Simulation summary

Q: What does r2SCAN+rVV10 give for a free-standing (101) film of 6 cation layers cut from anatase (I41/amd) TiO2 (2×1 cell, bare, doped with 1 La for Ti and 1 interstitial H per 39 Å² cell, dopants in the second cation layer) (remark: not checked against measurements)?
A: The solution energy (taking up hexagonal La2O3 and H2O and giving off rutile TiO2) is 1.244 eV per La and the doping-induced change in the vacuum level difference (dopant-side surface minus opposite surface) is -0.18 eV.

Q: What does DD-PBE0 + transition-state theory with r2SCAN prefactors give for interstitial H in amorphous In-Ga-Zn oxide (In:Ga:Zn = 1:3:2) (mean over sites) (remark: a learned potential made the glass; not checked against measurements)?
A: The log10 k_hop(100 °C) in s⁻¹, minimum-E_a H⁺ transfer to a neighbouring O, defect charge +1 is 4.0 and the log10 k_hop(250 °C) in s⁻¹, minimum-E_a H⁺ transfer to a neighbouring O, defect charge +1 is 6.5.

Task: estimate the DLPNO-CCSD(T)/CBS//B3LYP-D4 plus ωB97M-V/SMD solvation result for the aqueous-phase scission of the Si-C linkage by HF₂⁻ in the Si(OH)₃-CH₃ cluster representing an organosilicate low-κ dielectric (adduct-free direct alternative to the lowest reaction path identified, at 1 M etchant with 2 more explicit waters) (remark: this method missed its lab check).
Answer: maximum Gibbs energy rise from the reactants or any minimum to a later transition state at 25 °C 165.5 kJ mol⁻¹

Task: estimate the DD-r2SCAN result for the Si–Sr complex (Si_Hf–Sr_Hf) in baddeleyite-type HfO₂ (minimum-energy configuration at every charge state) (remark: not checked against measurements).
Answer: V_rel (q = -2, E_F = VBM) 15.7 Å³, ΔV_rel (q = -2, E_F = E_C) 13.2 Å³, dE_f/dε_∥ ((001) biaxial strain, tension positive, charge state -2, E_F = E_VBM) -212 meV/% and ∂E_form/∂ε for [100] uniaxial loading with free lateral relaxation, tensile strain positive, charge -2, Fermi energy at the VBM -234 meV/%

Task: estimate the RPBE result for Si_2O≡Si dangling bond near the Si(001)/Al₂O₃ interface (0.6 Å into the Si from interface 1, the upper (001) face of Si against Al2O3, total charge 0, reaction: Si• + H2 → Si-H + H) (remark: one path at one site in one model; may include a change elsewhere in the stack; the same calculation in HSE06 missed its lab check).
Answer: ΔE(∞), reactants and products each at infinite separation 1.40 eV

Q: What does RPBE give for Ta_2 on Mo(110)-(2×1)-O (0.5 ML, threefold hollow sites) (lowest-energy isomer located, incl. any surface reaction) (remark: the same calculation in r2SCAN+rVV10 missed its lab check; it reacts with the surface, and a lower structure may well be missing)?
A: The binding energy per atom relative to isolated adatoms (positive = bound) is 1.21 eV, the formation energy per atom relative to the bulk metal is 0.07 eV and the E_b = (E_slab + n E_atom − E_cluster/slab)/n is 7.40 eV.

Task: estimate the DFT-LDA result for wurtzite Al₀.₆₇Sc₀.₃₃N with 2.08% Zn on the cation sublattice and 2.08% O on the anion sublattice (fully relaxed, one Al₃₁Sc₁₆ZnN₄₇O SQS, uniform switching through the layered hexagonal (P6_3/mmc) structure) (remark: the same calculation in r2SCAN+rVV10 missed its lab check; real films switch at far lower fields).
Answer: forward-switching intrinsic E_c, from the steepest gradient of the energy–polarization path 7.7 MV/cm and intrinsic coercive field from max. dE/dP along the path, backward switching 7.3 MV/cm

Q: What does LAK on r2SCAN geometries give for an O atom (bonded to 1 In and 2 Ga; to 2 In and 2 Ga without the defect; 3.03 Å from the defect) at an O vacancy (charge +2; the missing O was bonded to 1 In, 1 Ga and 1 Zn; nearest metals Zn at 1.8 Å, Ga at 2.0 Å, In at 2.6 Å, In at 3.3 Å and In at 3.4 Å) in amorphous mixed oxide of indium, gallium and zinc in the atomic proportions 3:1:2 (remark: such values missed their lab check; a learned potential made the glass; the structure isn't a minimum in HSE06)?
A: The ¹⁷O quadrupolar coupling constant C_Q is 5.18 MHz.

Task: estimate the LDA on r2SCAN+rVV10 geometries result for a shorted capacitor of monoclinic (P21/c) ZrO₂ (001) between Ta-ended TaN(111) electrodes (8 cation planes thick, clamped to the polar phase's lattice, twofold axis a along the polar phase's long axis, rock-salt TaN strained to fit the film, abrupt single-domain model) (remark: not checked against measurements; an electrode reconstructed in the reference capacitor).
Answer: energy relative to the same capacitor with the film in the polar phase -34 meV per formula unit

Task: estimate the rev-vdW-DF2 result for SiH₃CH₃ on Si-terminated C54 TiSi₂(111) with 17.6 preadsorbed Ti atoms per nm² (A = 1.36 nm²) (remark: the program warned about an electronic state; an adsorbed state may be short-lived; it may split as it lands).
Answer: nearest surface Ti distance from adsorbate Si 2.52 angstrom, nearest surface Ti distance from adsorbate H 1.92 angstrom, max. C-H bond length (adsorbate) 1.11 angstrom, internal C-Si bond length of the adsorbate 1.91 angstrom and max. Si-H bond length (adsorbate) 1.88 angstrom

Task: estimate the HSE06 hybrid DFT result for an O vacancy in a stack of monoclinic HfO2(010) between Mo(110) electrodes (6.6 Å from the electrode's outer plane at interface 2, in the monoclinic HfO2, at a site bonded to 4 Hf, 9.4×10¹³ per cm²) (remark: one site in one model; only metastable here).
Answer: defect charge state in electronic equilibrium with the electrode 0.00 e, defect-to-electrode electron transfer (Bader charge analysis) 0.01 and shortest Hf-Hf distance across the vacancy 3.35 angstrom

Q: What does RPBE give for a single F adatom on Mg(0001) (remark: not checked against measurements)?
A: The E_ad, free-atom reference (negative for exothermic adsorption) is -5.571 eV.